Calculated properties

Crystal	Space group	Functional	Result
Co3Zn2O8	P-1	r²SCAN+U	elastic stiffness C44 83.7 GPa; elastic stiffness C55 79.3 GPa; elastic stiffness C66 43.1 GPa; elastic stiffness C14 -3.0 GPa; elastic stiffness C15 -22.5 GPa; elastic stiffness C16 19.1 GPa
MoSr3N4	C2/c	DFT-r2SCAN	elastic stiffness C11 121 GPa; elastic stiffness C12 51.8 GPa; elastic stiffness C13 44.3 GPa; elastic stiffness C22 131 GPa; elastic stiffness C23 44.5 GPa; elastic stiffness C33 134 GPa
Y2Pd2O7	Fd-3m	DFT-r2SCAN	elastic stiffness C11 324 GPa; elastic stiffness C12 138 GPa; elastic stiffness C44 108 GPa
AuCuZr4	P4/mmm	DFT-r2SCAN	elastic stiffness C11 187 GPa; elastic stiffness C12 69.3 GPa; elastic stiffness C13 103 GPa; elastic stiffness C33 157 GPa; elastic stiffness C44 67.2 GPa; elastic stiffness C66 32.6 GPa
ordered LaGa0.5Al1.5	Pmm2	DFT-r2SCAN	elastic stiffness C11 153 GPa; elastic stiffness C12 34.4 GPa; elastic stiffness C13 38.6 GPa; elastic stiffness C22 91.3 GPa; elastic stiffness C23 34.1 GPa; elastic stiffness C33 155 GPa
MoSr2BaN4	Pmn21	DFT-r2SCAN	elastic stiffness C11 108 GPa; elastic stiffness C12 79.4 GPa; elastic stiffness C13 70.8 GPa; elastic stiffness C22 97.0 GPa; elastic stiffness C23 52.7 GPa; elastic stiffness C33 78.0 GPa
RhPt3Zn	Cmcm	DFT-r2SCAN	elastic stiffness C11 320 GPa; elastic stiffness C12 193 GPa; elastic stiffness C13 222 GPa; elastic stiffness C22 315 GPa; elastic stiffness C23 193 GPa; elastic stiffness C33 318 GPa
GdYCu2O4	P-3m1	DFT-r2SCAN	elastic stiffness C11 186 GPa; elastic stiffness C12 69.0 GPa; elastic stiffness C13 92.6 GPa; elastic stiffness C33 276 GPa; elastic stiffness C44 13.2 GPa; elastic stiffness C14 -0.2 GPa